1. SnGe4STe4 [Cm], (010) surface, 4.2 Å film: PET-OMat-S (machine-learned potential) surface formation energy 0.17 J/m²
2. GaPO4 [I-4], (100) surface, 4.9 Å film: MACE-MPA-0+D3(BJ) (machine-learned potential) surface formation energy 0.93 J/m²
3. ordered Mg0.5Cd0.5F2 [P4/mmm]: PET-MAD-S 1.6 (machine-learned potential) mean atomic volume 11.5 Å³/atom
4. C1 N2 Nb1 Ti2 [Imm2]: DFT-PBEsol electronic density of states near the Fermi level (within about 0.2 eV) 0.356 states/eV per atom